DFT results

1. slab model of the orthorhombic Pbcn ZrO$_2$ (101) surface (free-standing, 5 cation layers), indexed on a 5.0 × 5.6 × 5.2 Å cell, bare: r²SCAN+rVV10 (remark: not checked against measurements; the Pbcn crystal isn't quite a minimum; it may have no barrier to the lower form; only metastable) ECoN in cation layer 1 (numbered from the side with the higher vacuum level) 4.7
2. freestanding (100)-oriented antipolar Pbca Hf$_{0.5}$Zr$_{0.5}$O$_2$ thin film with a thickness of 6 cation layers, indexed on a 10.0 × 5.2 × 5.1 Å cell, Hf and Zr in alternate planes, with 1 × (O added as a peroxide) on each face per 27 Å² cell: r²SCAN+rVV10 (remark: not checked against measurements) cation layer 1 effective coordination number (layers numbered from the surface, mean of top and bottom) 5.9, cation layer 2 effective coordination number (layers numbered from the surface, mean of top and bottom) 6.1, cation layer 3 effective coordination number (layers numbered from the surface, mean of top and bottom) 6.8
3. free-standing (110) slab of zinc blende (F-43m) GaN, 10 cation layers thick, indexed on a 4.5 × 4.5 × 4.5 Å cell, 2×2 cell, with 3 HF taken up on each face per 57 Å² cell: r²SCAN+rVV10 (remark: not checked against measurements) cation layer 1 effective coordination number (layers numbered from the surface, mean of top and bottom) 3.7, cation layer 2 effective coordination number (layers numbered from the surface, mean of top and bottom) 4.0, cation layer 3 effective coordination number (layers numbered from the surface, mean of top and bottom) 4.0, cation layer 4 effective coordination number (layers numbered from the surface, mean of top and bottom) 4.0, cation layer 5 effective coordination number (layers numbered from the surface, mean of top and bottom) 4.0
4. free-standing 6-cation-layer (100) slab of body-centred tetragonal P42/mnm AlN, indexed on a 5.3 × 5.3 × 3.1 Å cell, 2×1 cell, with 3 H2O taken up on each face per 33 Å² cell: r²SCAN+rVV10 (remark: not checked against measurements) cation layer 1 effective coordination number (layers numbered from the surface, mean of top and bottom) 4.2, cation layer 2 effective coordination number (layers numbered from the surface, mean of top and bottom) 4.0, cation layer 3 effective coordination number (layers numbered from the surface, mean of top and bottom) 4.0